Calculated properties

CH adsorbate on the silicon-terminated (112) face of tetragonal-phase WSi2 by optB88-vdW//rev-vdW-DF2 (remark: the same calculation in rev-vdW-DF2 missed its lab check; the surface itself rearranges) → E_f (vs. CH4(g), H2(g)) 0.75 eV
CHCCH adsorbed on Co/Si-terminated CoSi2(110) by r2SCAN+rVV10//rev-vdW-DF2 (remark: the same calculation in rev-vdW-DF2 missed its lab check) → E_f (vs. CH4(g), H2(g)) 4.34 eV
flake-C10 adsorbed on Mo(110), flake-C10: two fused rings of six bare carbon atoms by rev-vdW-DF2 (remark: this method missed its lab check) → E_f (vs. CH4(g), H2(g)) 12.59 eV
Rh(CO)_ads on rhodium (211) by rev-vdW-DF2 (remark: this method missed its lab check) → ΔE_form (ref. Rh(s), CH4(g), H2O(g), H2(g)) 1.02 eV
adsorbed cyclic CH2CH2CH2CH2CH on the NiAl(110) surface exposing both Al and Ni by r2SCAN+rVV10//rev-vdW-DF2 (remark: the same calculation in rev-vdW-DF2 missed its lab check) → E_f (vs. CH4(g), H2(g)) 4.59 eV
an O vacancy in amorphous Ga-Zn oxide (Ga:Zn = 2:1), mean over 10 sites with 3 Ga around the O site, Fermi level at the conduction band minimum, against ½O2 by HSE (remark: a learned potential made the glass; not checked against measurements) → formation energy at charge 0 4.00 eV
Zn(acac) adsorbed on Cu(111), acac: acetylacetonate by RPBE//rev-vdW-DF2 (remark: the same calculation in rev-vdW-DF2 missed its lab check) → ΔE_form (ref. Zn(s), CH4(g), H2O(g), H2(g)) 5.75 eV
CH2 adsorbed on Al/Sc-terminated Al3Sc(111) by r2SCAN+rVV10//rev-vdW-DF2 (remark: the same calculation in rev-vdW-DF2 missed its lab check) → E_f (vs. CH4(g), H2(g)) 0.40 eV